First-principles data

- AlC2Cr4Ga (P-6m2): r²SCAN bulk modulus B0 166 GPa
- GeNbSb (P4/nmm): r2SCAN+rVV10 bulk modulus B0 136 GPa
- Mg3Ga3N5 (P-1): r²SCAN bulk modulus B0 74 GPa
- Mo5OsTa6 (Immm): r2SCAN+rVV10 bulk modulus B0 258 GPa
- TiCr3Al2C2 (P3m1): r²SCAN bulk modulus B0 154 GPa
- AlNi12Ti2V (P-6m2): r²SCAN bulk modulus B0 218 GPa
- ZnTi5N6 (C2/m): r²SCAN bulk modulus B0 279 GPa
- O48SbSr7W16 (P1): r2SCAN+U bulk modulus B0 88 GPa
- Cu4SiP8 (I41/a): GGA-PBEsol bulk modulus B0 103 GPa
- Ca2PtSr (Cmcm): r2SCAN+rVV10 bulk modulus B0 27 GPa
- CrIr3 (P63/mmc): r²SCAN bulk modulus B0 312 GPa
- Al2CuV (P4/mmm): r²SCAN bulk modulus B0 124 GPa
- Ti7WN8 (Fm-3m): r²SCAN bulk modulus B0 309 GPa
- MgPt2Ti (P4/mmm): r²SCAN bulk modulus B0 162 GPa
- Y2Rh3Sn5 (Cmc21): r2SCAN+rVV10 bulk modulus B0 115 GPa
- O29V12 (C2/m): r2SCAN+U bulk modulus B0 81 GPa
- beta-F2Sn: r2SCAN+rVV10 bulk modulus B0 20 GPa; vs experimental value: F2Sn (monoclinic, C2/c): bulk modulus 17.19 GPa (single crystal, 293 K, adiabatic, Hill average of single-crystal constants, ultrasonic pulse)
- BaNb5O8 (P4/m): r²SCAN bulk modulus B0 187 GPa
- GeMnO3 ilmenite: r2SCAN+rVV10 bulk modulus B0 192 GPa
- B16MoW15 (C2): r²SCAN bulk modulus B0 358 GPa
- GaAl3O6 (R-3): r2SCAN+rVV10 bulk modulus B0 254 GPa
- Ca5Ge3 (I4/mcm): r²SCAN bulk modulus B0 41 GPa
- MgZnSnO4 (Imma): r2SCAN+rVV10 bulk modulus B0 159 GPa
- Cu2Mo3Se4 (P-1): r²SCAN bulk modulus B0 53 GPa